## rhombohedral FeCo (space group R-3m, no. 166)
r²SCAN-L results
N(E) within ~0.4 eV of E_F: 0.689 states/eV per atom
DOS spin polarization near E_F: -61.25 %
maximum local spin moment: 2.812 μB
experiment: FeCo (Pm-3m): ordered moment 2.9 μB (for Fe)

## Ca2Pd2AsP (space group Cm)
PET-OMat-S (machine-learned potential) results
V/N: 21.2 Å³ per atom

## rhombohedral Ni3Pt2 (space group R-3m, no. 166)
DFT (r2SCAN) results
N(E) within ~0.4 eV of E_F: 0.927 states/eV per atom
DOS spin polarization near E_F: -63.06 %
maximum local spin moment: 1.003 μB

## (100) tetragonal Ir2TiCaGe surface (space group I-4m2, no. 119), 6.0 Å film
DFT (r2SCAN) results
γ_surf: 1.45 J m-2